First-principles data

Within r2SCAN+rVV10, the reaction ZrCl4 → ZrCl3* + Cl* (dissociative adsorption) on bare anatase TiO2(101) (simulation box cross-sectional area: 1.16 nm2) (remark: charges from the smooth valence density) is found to have a Bader charge of the reacting Ti atom at the transition state of 2.32 e, a Bader charge of the reacting O atom at the transition state of -1.23 e, a Bader charge of the reacting Zr atom at the transition state of 2.45 e and a Bader charge of the reacting Cl atom at the transition state of -0.60 e.